Simulation summary

r2SCAN+rVV10 predicts that HgZnSn2P4 (space group I-4) has a crystallographic density Dx of 5.50 g/cm^3 and a cohesive energy Ec of 3.07 eV/atom. r2SCAN gives Pr2NiSn6 (space group Cmmm) a crystallographic density Dx of 7.52 g/cm^3, an energy above the lowest-energy combination of other phases of 9 meV atom⁻¹ and an electronic DOS g(EF) of 0.39 per eV per atom. r2SCAN+rVV10 predicts that CrGeTe3 (space group R-3) has a crystallographic density Dx of 5.95 g/cm^3, an energy above the lowest-energy combination of other phases of -44 meV atom⁻¹ and a cohesive energy Ec of 3.37 eV/atom. Experimentally, it has a density of 6.091 g/cm³ (trigonal, 293 K, calculated from X-ray cell). r2SCAN predicts that Sc2Hf3CN4 (space group Cmcm) has a crystallographic density Dx of 9.85 g/cm^3, an energy above the lowest-energy combination of other phases of 29 meV atom⁻¹, a cohesive energy Ec of 7.29 eV/atom and an electronic DOS g(EF) of 0.19 per eV per atom. r2SCAN+rVV10 predicts that MnIn31As31Te (space group R3m) has a crystallographic density Dx of 5.58 g/cm^3, an energy above the lowest-energy combination of other phases of 6 meV atom⁻¹, a cohesive energy Ec of 3.22 eV/atom and an electronic DOS g(EF) of 0.00 per eV per atom. r2SCAN+rVV10 predicts that TaVO2F6 (space group Amm2) has a crystallographic density Dx of 5.10 g/cm^3, an energy above the lowest-energy combination of other phases of 6 meV atom⁻¹ and a cohesive energy Ec of 5.56 eV/atom. PBEsol predicts that Mg17Ta8N24 (space group C2/m) has a crystallographic density Dx of 7.12 g/cm^3, an energy above the lowest-energy combination of other phases of 116 meV atom⁻¹ and an electronic DOS g(EF) of 0.13 per eV per atom. r2SCAN+rVV10 gives KBaGd2ONI4 (space group C2/m) a crystallographic density Dx of 5.29 g/cm^3, an energy above the lowest-energy combination of other phases of 94 meV atom⁻¹ and a cohesive energy Ec of 4.65 eV/atom.